Calculated properties

| Crystal | Symmetry | Case | Functional | Result |
|---|---|---|---|---|
| AuInNi2 | #123 | on the lattice of Pd2AuIn | r2SCAN meta-GGA | density of states within about 0.2 eV of the Fermi energy 0.440 states/eV per atom; largest on-site spin moment 0.000 Bohr magnetons |
| Al2Co3Nb | #123 | - | HSE06 hybrid DFT | K0 214 GPa |